DFT results

Bi₂Mn₂Sr (P3̄m1), on the lattice of CaMn2Bi2 by SevenNet-0 (machine-learned potential) (remark: without LO-TO splitting) → highest-frequency Γ mode without LO–TO splitting 162 1/cm
ordered Cd₀.₄Zn₀.₆ (P3̄m1) by HSE06 (remark: without LO-TO splitting) → highest-frequency Γ mode without LO–TO splitting 190 1/cm
AgBr₄Cu₂Li (I222), on the lattice of KLiCu2Br4 by PBEsol (remark: without LO-TO splitting) → highest-frequency Γ mode without LO–TO splitting 271 1/cm
AcLi₂NaP₂ (P3̄m1) by r2SCAN+D3(BJ) (remark: without LO-TO splitting) → highest-frequency Γ mode without LO–TO splitting 380 1/cm
LiTi2IO6 (R3) by PBEsol (remark: without LO-TO splitting) → highest-frequency Γ mode without LO–TO splitting 738 1/cm
GeBi2SeTe3 (R3m), +3.6% biaxial strain in the (11-20) plane by r2SCAN+rVV10 (remark: without LO-TO splitting) → highest-frequency Γ mode without LO–TO splitting 180 1/cm
ordered Ge₀.₃₇₅Si₀.₆₂₅ (R3m), +0.8% uniaxial strain along [0001] by PBEsol (remark: without LO-TO splitting) → highest-frequency Γ mode without LO–TO splitting 485 1/cm
ordered Sr₀.₅Ca₀.₅I₂ (P2/m), +1% biaxial strain in the (100) plane by HSE06+D3 (remark: without LO-TO splitting) → highest-frequency Γ mode without LO–TO splitting 185 1/cm
ordered In₀.₂Ga₀.₈Sb (R3m), +2.4% biaxial strain in the (0001) plane, other dimensions held by CHGNet 0.3.0 (machine-learned potential) (remark: without LO-TO splitting) → highest-frequency Γ mode without LO–TO splitting 157 1/cm
Cs₄P₂Zn (R3̄m), +1.6% biaxial strain in the (0001) plane by PBEsol (remark: without LO-TO splitting) → highest-frequency Γ mode without LO–TO splitting 409 1/cm
Cu2ZnGeTe4 (I-4), -1.5% biaxial strain in the (001) plane, other dimensions held by MACE-MPA-0 (machine-learned potential) (remark: without LO-TO splitting) → highest-frequency Γ mode without LO–TO splitting 196 1/cm
Br₃CsIn (Imm2), -4.5% biaxial strain in the (001) plane by PBEsol (remark: without LO-TO splitting) → highest-frequency Γ mode without LO–TO splitting 233 1/cm
Cd₄Se₅TeZn₂ (P3m1) by Stillinger-Weber (force field) (remark: without LO-TO splitting) → highest-frequency Γ mode without LO–TO splitting 311 1/cm
ordered Zn₀.₂₅Hg₀.₇₅Te (Amm2) by Stillinger-Weber (force field) (remark: without LO-TO splitting) → highest-frequency Γ mode without LO–TO splitting 263 1/cm
CuMgSe₂ (Cm) by PET-OMat-S (machine-learned potential) (remark: without LO-TO splitting) → highest-frequency Γ mode without LO–TO splitting 275 1/cm
CaCu₂Si₂Sr (P4mm) by PBEsol (remark: without LO-TO splitting) → highest-frequency Γ mode without LO–TO splitting 295 1/cm